When Cs4F2ICl in P4/m is calculated with PBEsol, the maximum zone-centre phonon frequency ω_max of the modelled cell is 202.6 cm-1.

We ran r²SCAN on CuAu-ordered Ga2PAs and found that its maximum zone-centre phonon frequency ω_max of the modelled cell is 355.0 cm-1.

We ran PET-OMat-S (machine-learned potential) on HfZrTi6Si8 in Cmmm and found that its maximum zone-centre phonon frequency ω_max of the modelled cell is 370.2 cm-1.

When a free-standing 2D crystal of HfSnMoS6 is calculated with AM05, the maximum zone-centre phonon frequency ω_max of the modelled cell is 341.4 cm-1.

When HfZrSiGeO8 in I-4m2 is calculated with LDA, the maximum zone-centre phonon frequency ω_max of the modelled cell is 999.3 cm-1, the alloy formation enthalpy from the I-4m2 parent compounds HfZrSi2O8 and HfZrGe2O8 is 6.065 meV per atom, the hole effective mass mh* harmonically averaged over directions is 2.671 m0, the Voigt–Reuss–Hill shear modulus is 100.0 GPa, the modulus of elasticity (Hill average) is 262.6 GPa and the C11 is 421.6 GPa.

We ran PET-OMAD-S (machine-learned potential) on Al3BN4 in P-43m and found that its maximum zone-centre phonon frequency ω_max of the modelled cell is 774.1 cm-1 and its alloy formation enthalpy from the F-43m parent compounds BN and AlN is 212.6 meV per atom.

We ran PET-OMat-S (machine-learned potential) on Si7Ge in P-43m and found that its maximum zone-centre phonon frequency ω_max of the modelled cell is 494.1 cm-1 and its alloy formation energy referenced to the Fd-3m phases of germanium and silicon is 7.973 meV per atom.

When Ge18SnC5 in P31m is calculated with SevenNet-l3i5 (machine-learned potential) (remark: doubtful: it relaxed to a cell whose proportions differ from the given one's by over 8%), the maximum zone-centre phonon frequency ω_max of the modelled cell is 581.0 cm-1.

We ran PBE on HfTiO4 in Pnc2 and found that its maximum zone-centre phonon frequency ω_max of the modelled cell is 783.9 cm-1.

When KAgSb2S4 in C2 is calculated with MACE-MPA-0 (machine-learned potential), the maximum zone-centre phonon frequency ω_max of the modelled cell is 318.9 cm-1.

When Ge2BiSbSe5 in Cm is calculated with MACE-MPA-0 (machine-learned potential), the maximum zone-centre phonon frequency ω_max of the modelled cell is 187.9 cm-1.

When SiGe2 in C2221 is calculated with PBEsol, the maximum zone-centre phonon frequency ω_max of the modelled cell is 401.4 cm-1 and the alloy formation energy referenced to the P43212 phases of germanium and silicon is 22.32 meV per atom.

When SnGeO4 in C2 is calculated with SevenNet-0 (machine-learned potential), the maximum zone-centre phonon frequency ω_max of the modelled cell is 883.5 cm-1.

When LuGaB4 in Cmmm is calculated with r²SCAN, the maximum zone-centre phonon frequency ω_max of the modelled cell is 978.2 cm-1.

We ran PET-OMat-S (machine-learned potential) on B2 nickel monoaluminide in Pm-3m and found that its maximum zone-centre phonon frequency ω_max of the modelled cell is 347.4 cm-1.

We ran PET-OMat-S (machine-learned potential) on SnPbGeSi3N8 in Pm and found that its maximum zone-centre phonon frequency ω_max of the modelled cell is 966.2 cm-1 and its alloy formation enthalpy from the Pm parent compounds Sn2GeSi3N8 and Pb2GeSi3N8 is 5.462 meV per atom.

We ran SevenNet-l3i5 (machine-learned potential) on Mg2SnO2Se2 in Cm and found that its maximum zone-centre phonon frequency ω_max of the modelled cell is 696.8 cm-1.

We ran GFN1-xTB (tight binding) on Sn2Si5C in P-42m and found that its maximum zone-centre phonon frequency ω_max of the modelled cell is 472.4 cm-1.

We ran PBE on InGa3Te4 in I-42m and found that its maximum zone-centre phonon frequency ω_max of the modelled cell is 196.1 cm-1.

We ran MACE-MPA-0 (machine-learned potential) on In2ScAlO6 in Cm and found that its maximum zone-centre phonon frequency ω_max of the modelled cell is 672.5 cm-1.

We ran PBEsol on SnPbZrTiO6 in R3m and found that its maximum zone-centre phonon frequency ω_max of the modelled cell is 793.4 cm-1, its hole effective mass mh* harmonically averaged over directions is 0.696 m0, its Voigt–Reuss–Hill shear modulus is 41.96 GPa, its modulus of elasticity (Hill average) is 113.7 GPa, its C11 is 232.5 GPa and its C12 is 115.8 GPa.

We ran GFN1-xTB (tight binding) on InGa2Al3P6 in Cm and found that its maximum zone-centre phonon frequency ω_max of the modelled cell is 392.9 cm-1.

We ran PET-OMat-S (machine-learned potential) on Na3MnCAsO7 in P21/m and found that its maximum zone-centre phonon frequency ω_max of the modelled cell is 1481 cm-1.

When SrPbHfTiO6 in I-4 is calculated with PBE, the maximum zone-centre phonon frequency ω_max of the modelled cell is 784.6 cm-1.

We ran PBEsol on Mg3ZnO4 in Pm-3m and found that its maximum zone-centre phonon frequency ω_max of the modelled cell is 516.6 cm-1 and its alloy formation enthalpy from the Fm-3m parent compounds ZnO and MgO is -6.066 meV per atom.

When SnPbC2Si12 in R3m is calculated with SevenNet-l3i5 (machine-learned potential), the maximum zone-centre phonon frequency ω_max of the modelled cell is 670.1 cm-1 and the alloy formation enthalpy from the R3m parent compounds SnCSi6 and PbCSi6 is 1.751 meV per atom.

We ran PBEsol on Pb4TeS2Se in Pmmm and found that its maximum zone-centre phonon frequency ω_max of the modelled cell is 194.0 cm-1, its Voigt–Reuss–Hill shear modulus is 28.41 GPa, its modulus of elasticity (Hill average) is 71.87 GPa, its Poisson's ratio (Voigt–Reuss–Hill average) is 0.265, its longitudinal wave velocity of the polycrystalline aggregate is 3.401 km/s and its transverse wave speed cT in a polycrystalline solid is 1.923 km/s.

We ran PBE+D3(BJ) on In4AsP3 in P-43m and found that its maximum zone-centre phonon frequency ω_max of the modelled cell is 312.0 cm-1 and its alloy formation enthalpy from the F-43m parent compounds InP and InAs is 5.268 meV per atom.

When Y4Sc2InGaN8 in Cm is calculated with PET-OMat-S (machine-learned potential), the maximum zone-centre phonon frequency ω_max of the modelled cell is 599.0 cm-1 and the alloy formation enthalpy from the C2/m parent compounds Y2ScInN4 and Y2ScGaN4 is 2.801 meV per atom.

When GeScBiTe4 in I-4m2 is calculated with PET-OMAD-S (machine-learned potential), the maximum zone-centre phonon frequency ω_max of the modelled cell is 221.3 cm-1.

We ran GFN1-xTB (tight binding) on elemental silicon and found that its maximum zone-centre phonon frequency ω_max of the modelled cell is 440.0 cm-1.

We ran LDA on AlN in F-43m and found that its maximum zone-centre phonon frequency ω_max of the modelled cell is 720.6 cm-1.